According to DFT-PBE, the (11-20) surface of ScP [P63/mmc] (3.7 Å film) (remark: doubtful: it includes the strain energy of another functional's geometry) has an E_surf of 1.2 J/m^2. At the PBE+D3(BJ)+SOC level, the (110) surface of zinc-blende MgSe [F-43m] (6.3 Å film) (remark: doubtful: it includes the strain energy of another functional's geometry) shows an E_surf of 0.7 J/m^2. According to MACE-MPA-0 (machine-learned potential), the (10-10) surface of FePd [P63/mmc] (6.9 Å film) has an E_surf of 1.5 J/m^2. According to RPBE, the (001) surface of Sc2TaNbO8 [Immm] (10.3 Å film) (remark: doubtful: it includes the strain energy of another functional's geometry) has an E_surf of 0.3 J/m^2.